We ran transition-state theory on ωB97M-V//r2SCAN+rVV10 on the reaction O-Si(nPr)Cl2* + H2O → O-SiCl2(OH)* + C3H8 (co-reactant's ligand exchange; following O-H* + Si(nPr)Cl3 → O-Si(nPr)Cl2* + HCl; the grafted Si is bonded to one O of the surface) on α-cristobalite SiO2(101) with 4.9 Q3 silanols (single Si-OH) per nm² (1.63 nm² cell) (remark: r2SCAN+rVV10 missed its lab check on barriers; a higher saddle may lie on the way) and found that its log10 of the reaction rate per free site in s⁻¹ from the gas at 1 Torr and 100 °C is -21.1, its log10 of the reaction rate per free site in s⁻¹ from the gas at 1 Torr and 200 °C is -16.4, its log10 of the reaction rate per free site in s⁻¹ from the gas at 1 Torr and 300 °C is -13.3, its log10 of the reaction rate per free site in s⁻¹ from the gas at 1 Torr and 400 °C is -11.1, its log10(k/s⁻¹) from the adsorbed state at 100 °C is -18.9 and its log10(k/s⁻¹) from the adsorbed state at 200 °C is -12.5.
We ran transition-state theory on HSE06-D3(BJ)//r2SCAN+rVV10 with a ωB97M-V cluster correction on the etch step (*Ge)(*GeH)(*Si)SiH + HF(g) → (*Ge)(*GeH)SiHF + *SiH (HF breaking the Si-Si back bond) on (2×1)-reconstructed Si0.5Ge0.5(100) surface with each dimer atom terminated by one hydrogen atom (at the Si that starts bonded to H at 1.49, Si at 2.36, Ge at 2.40 and Ge at 2.45 Å, whose 2.36 Å bond breaks, 1.22 nm² cell) (remark: r2SCAN+rVV10 missed its lab check on barriers; one random arrangement of the alloy) and found that its log10 of the reaction rate per free site in s⁻¹ from the gas phase at 1 Torr and 25 °C is -23.0, its log10 of the reaction rate per free site in s⁻¹ from the gas phase at 1 Torr and 250 °C is -11.8, its log10 of the reaction rate per free site in s⁻¹ from the gas phase at 1 Torr and 600 °C is -5.6, its log10(k/s⁻¹) for barrier crossing from the adsorbed state at 25 °C is -16.8 and its log10(k/s⁻¹) for barrier crossing from the adsorbed state at 250 °C is -4.4.
We ran transition-state theory on ωB97M-V//r2SCAN+rVV10 on the reaction N-SiH2I* + NH3 → N-SiH2(NH2)* + HI (co-reactant's ligand exchange; following N-H* + SiH2I2 → N-SiH2I* + HI; the grafted Si is bonded to one NH of the surface) on (0001) surface of β-Si3N4 covered by 6.0 NH2 and 6.0 NH per nm² (1.50 nm² cell) (remark: r2SCAN+rVV10 missed its lab check on barriers; the products lie above the transition state) and found that its log10 of the reaction rate per free site in s⁻¹ from the gas at 1 Torr and 100 °C is -0.5, its log10 of the reaction rate per free site in s⁻¹ from the gas at 1 Torr and 200 °C is 0.0, its log10 of the reaction rate per free site in s⁻¹ from the gas at 1 Torr and 300 °C is 0.4, its log10 of the reaction rate per free site in s⁻¹ from the gas at 1 Torr and 400 °C is 0.6, its log10(k/s⁻¹) from the adsorbed state at 100 °C is 5.5 and its log10(k/s⁻¹) from the adsorbed state at 200 °C is 6.7.
When the etch step (*C)3CH + H2O(g) → (*C)3C(OH) + H2(g) (H2O replacing H) on diamond(111), with one H on each top C atom (0.88 nm² cell) is calculated with transition-state theory on rev-vdW-DF2//r2SCAN+rVV10 (remark: r2SCAN+rVV10 missed its lab check on barriers), the log10 of the reaction rate per free site (s⁻¹) from the gas at 1 Torr and 25 °C is -56.0, the log10 of the reaction rate per free site (s⁻¹) from the gas at 1 Torr and 250 °C is -29.9, the log10 of the reaction rate per free site (s⁻¹) from the gas at 1 Torr and 600 °C is -15.7 and the log10(k/s⁻¹) from the adsorbed state at 25 °C is -49.2.
When the etch step *TiF2 + HF(g) → *TiF2-F + H (on 1 O) (HF splitting its H-F bond; once the site has reacted with 2 HF) on clean anatase TiO2(101) (1.16 nm² cell) is calculated with transition-state theory on rev-vdW-DF2//r2SCAN+rVV10 (remark: not checked against measurements; a lower path may exist), the log10 of the reaction rate per free site (s⁻¹) from the gas at 1 Torr and 25 °C is 3.7, the log10 of the reaction rate per free site (s⁻¹) from the gas at 1 Torr and 250 °C is 3.1, the log10 of the reaction rate per free site (s⁻¹) from the gas at 1 Torr and 600 °C is 2.9, the log10(k/s⁻¹) from the adsorbed state at 25 °C is 4.3, the log10(k/s⁻¹) from the adsorbed state at 250 °C is 7.8 and the log10(k/s⁻¹) from the adsorbed state at 600 °C is 9.7.
We ran transition-state theory on RPBE//r2SCAN+rVV10 on the reaction Ge2H6(g) + H* → GeH3* + GeH4(g) (exchange with a surface group; the molecule's Ge atom gives one of its own H atoms to the leaving group, and takes the surface's) at a surface Si atom on Si(001)-2x1:H (2.36 nm² cell) (remark: not checked against measurements; a lower path may exist) and found that its log10 of the reaction rate per free site in s⁻¹ from the gas at 1 Torr and 400 °C is -11.1, its log10 of the reaction rate per free site in s⁻¹ from the gas at 1 Torr and 600 °C is -7.9, its log10 of the reaction rate per free site in s⁻¹ from the gas at 1 Torr and 800 °C is -5.8 and its log10 of the reaction rate per free site in s⁻¹ from the gas at 1 Torr and 1000 °C is -4.3.
When the reaction Ge-H* + SiCl4 → Ge-SiCl3* + HCl (ligand exchange on a hydrogen-ended surface) on Ge(100)-(2×1), with one H on each dimer atom (1.28 nm² cell) is calculated with transition-state theory on HSE06-D3(BJ)//r2SCAN+rVV10 (remark: not checked against measurements), the log10 of the reaction rate per free site in s⁻¹ from the gas at 1 Torr and 100 °C is -15.6, the log10 of the reaction rate per free site in s⁻¹ from the gas at 1 Torr and 200 °C is -11.8, the log10 of the reaction rate per free site in s⁻¹ from the gas at 1 Torr and 300 °C is -9.3, the log10 of the reaction rate per free site in s⁻¹ from the gas at 1 Torr and 400 °C is -7.5, the log10(k/s⁻¹) from the adsorbed state at 100 °C is -10.6 and the log10(k/s⁻¹) from the adsorbed state at 200 °C is -5.6.
When the reaction Al(CH3)3(g) + H* → Al(CH3)2* + CH4(g) (exchange with a surface group; the molecule's C atom bonds to the surface group's H atom, and the rest of the molecule stays on the surface) at a surface Al atom on H-precovered AlN(0001) (H on three top atoms in four, 1.00 nm² cell) is calculated with transition-state theory on HSE06-D3(BJ)//r2SCAN+rVV10 (remark: not checked against measurements; other bonds change too), the log10 of the reaction rate per free site in s⁻¹ from the gas at 1 Torr and 1100 °C is -0.3, the log10 of the reaction rate per free site in s⁻¹ from the gas at 1 Torr and 1350 °C is -0.3 and the log10 of the reaction rate per free site in s⁻¹ from the gas at 1 Torr and 1600 °C is -0.3.